When the (10-10) surface of K7AsTeS (P63mc) is calculated with r²SCAN (remark: on (10−10), N next to K, H to As), the energy of NH3's fragments side by side in r2SCAN is -0.57 eV. When the (0001) surface of rhombohedral Sc2MgMn2Ni2Cu2Sb5 (#160) is calculated with r²SCAN (remark: on the Mg side of (0001), N next to Cu and Mg, H to Cu), the energy of NH3's fragments side by side in r2SCAN is -1.33 eV. We ran r²SCAN on the (1 1 0) surface of tetragonal Sr2ZnSnN2 (#99) (remark: on (110), N next to Sr, H to N) and found that its energy of NH3's fragments side by side in r2SCAN is -1.04 eV.